Computed values

CuSe2 (space group Pa-3) / r2SCAN+rVV10 / shear modulus: 32 GPa / Young's modulus: 84 GPa